Within DD-PBE0 on HSE06 geometries, the tantalum interstitial ($\mathrm{Ta_{i}}$) in diamond cubic elemental silicon (space group No. 227) (charge +2, spin 3/2, about Td symmetry, nucleus: Si with 4 Si at 2.35 to 2.36 Å, 4.54 Å from the atom with the most spin, mean of 12 alike) (remark: sensitive to the k-mesh; the isotropic part lacks core polarization) is found to have a ²⁹Si isotropic hyperfine coupling constant of -2.85 MHz and a silicon-29 dipolar hyperfine coupling constant (A∥ − A$_{iso}$)/2 of 0.14 MHz.